DFT results

| Crystal | Space group | Case | Theory | Remark | Result | experiment |
|---|---|---|---|---|---|---|
| Zn | R-3m | - | DFT-PBEsol | - | density of states within about 0.2 eV of the Fermi energy 0.314 states/eV per atom | - |
| L12 Fe3Al | Pm-3m, cubic | - | WC | - | density of states within about 0.2 eV of the Fermi energy 0.661 states/eV per atom; mean Fermi velocity ⟨vF⟩ 2.763 10⁵ m/s; near-EF spin polarization -7.24 %; highest spin magnetic moment among all atomic sites 2.251 μB | Fe3Al (Fm-3m): ordered moment = 1.46 μB (for Fe, Fe II site, average) |
| CoNiAl2 | P21 | -3% uniaxial strain along [100] | DFT-PBEsol | - | density of states within about 0.2 eV of the Fermi energy 0.744 states/eV per atom; strain energy 7.934 meV per atom; uniaxial stress (tension positive) -7.251 GPa | - |
| SnV3Ge4 | P-43m | on the lattice of SnSi3Ge4 | PBE+rVV10L | - | density of states within about 0.2 eV of the Fermi energy 1.014 states/eV per atom; near-EF spin polarization 86.47 %; highest spin magnetic moment among all atomic sites 0.986 μB | - |
| Be3InPBi2 | P-6m2, hexagonal | - | LAK | - | density of states within about 0.2 eV of the Fermi energy 0.351 states/eV per atom | - |
| Ni3PtSiGe3 | Pm, monoclinic | - | DFT-PBE | - | density of states within about 0.2 eV of the Fermi energy 0.313 states/eV per atom | - |
| Ni2Nb2GeSi3 | Pm, monoclinic | - | DFT-r2SCAN | - | density of states within about 0.2 eV of the Fermi energy 0.431 states/eV per atom | - |
| CrNbC | P3m1, trigonal | lattice parameters set to NbVC values | DFT-PBE | - | density of states within about 0.2 eV of the Fermi energy 0.545 states/eV per atom; mean Fermi velocity ⟨vF⟩ 3.525 10⁵ m/s | - |
| NiIrGeSi | Pm, monoclinic | - | DFT-PBEsol | - | density of states within about 0.2 eV of the Fermi energy 0.179 states/eV per atom | - |
| ReMoS4 | - | free-standing 2D crystal, +1.5% in-plane biaxial strain | DFT (LDA) | - | density of states within about 0.2 eV of the Fermi energy 0.714 states/eV per atom | - |
| MoP | P-6m2 | -2% biaxial strain in the (10-10) plane | vdW-DF-cx | - | density of states within about 0.2 eV of the Fermi energy 0.394 states/eV per atom; mean Fermi velocity ⟨vF⟩ 6.169 10⁵ m/s; strain energy 16.97 meV per atom; mean in-plane stress σ∥ (positive = tensile) -9.624 GPa | - |
| NiCo2Si6 | P-3m1, trigonal | under 8 GPa pressure | DFT (LDA) | - | density of states within about 0.2 eV of the Fermi energy 0.208 states/eV per atom | - |
| MoZrC2 | P4/mmm, tetragonal | lattice parameters set to TaMoC2 values | DFT-r2SCAN | - | density of states within about 0.2 eV of the Fermi energy 0.376 states/eV per atom; mean Fermi velocity ⟨vF⟩ 6.938 10⁵ m/s; isotropic shear modulus μ (Hill approximation) 221.6 GPa; Hill-averaged Young's modulus 554.2 GPa; elastic constant C11 652.5 GPa; elastic constant C12 320.4 GPa | - |
| AlB2-type NbB2 | P6/mmm | -1.2% biaxial strain in the (0001) plane | optB88-vdW | - | density of states within about 0.2 eV of the Fermi energy 0.372 states/eV per atom; mean Fermi velocity ⟨vF⟩ 7.994 10⁵ m/s; strain energy 4.074 meV per atom; mean in-plane stress σ∥ (positive = tensile) -5.279 GPa | - |
| Hg3Mg | Pm-3m, cubic | - | DFT-PBEsol | - | density of states within about 0.2 eV of the Fermi energy 0.339 states/eV per atom; mean Fermi velocity ⟨vF⟩ 11.67 10⁵ m/s | - |
| Ge2Al2Te5 | P-3m1, trigonal | - | DFT (LDA) | doubtful | density of states within about 0.2 eV of the Fermi energy 0.135 states/eV per atom | - |
| CuPt-ordered Ga2AsSb | R3m, rhombohedral | - | LAK | doubtful | density of states within about 0.2 eV of the Fermi energy 0.009 states/eV per atom | - |
| SnPdNiAu | P3m1, trigonal | biaxially strained by +2.4% in the (11-20) plane, cell otherwise fixed | PBE+SOC | - | density of states within about 0.2 eV of the Fermi energy 0.537 states/eV per atom; mean Fermi velocity ⟨vF⟩ 4.391 10⁵ m/s | - |
| L12 TaCo3 | Pm-3m | - | DFT-PBE | - | density of states within about 0.2 eV of the Fermi energy 0.930 states/eV per atom; mean Fermi velocity ⟨vF⟩ 2.597 10⁵ m/s; isotropically averaged Drude plasma energy 4.264 eV; ρ0λ averaged over transport directions 10.17 10⁻¹⁶ Ω m² | - |
| Nb3TaN4 | C2/m, monoclinic | - | DFT-PBE | - | density of states within about 0.2 eV of the Fermi energy 0.404 states/eV per atom | - |
| NiPdSi | P-62m, hexagonal | - | vdW-DF | - | density of states within about 0.2 eV of the Fermi energy 0.231 states/eV per atom | - |
| CoBC | P-6m2, hexagonal | - | DFT-PBE | - | density of states within about 0.2 eV of the Fermi energy 1.016 states/eV per atom; mean Fermi velocity ⟨vF⟩ 1.915 10⁵ m/s; near-EF spin polarization -86.93 %; highest spin magnetic moment among all atomic sites 1.584 μB | - |
| Ta2PdS3Se3 | - | free-standing 2D crystal, +1.2% in-plane uniaxial strain perpendicular to the shortest lattice vector | DFT-PBEsol | - | density of states within about 0.2 eV of the Fermi energy 0.138 states/eV per atom | - |
| Ti2SiN | R-3m, rhombohedral | biaxial ε∥ = +2.25%, (11-20) plane | DFT-PBE | - | density of states within about 0.2 eV of the Fermi energy 0.661 states/eV per atom; mean Fermi velocity ⟨vF⟩ 3.913 10⁵ m/s; strain energy 10.95 meV per atom; mean in-plane stress σ∥ (positive = tensile) 6.276 GPa | - |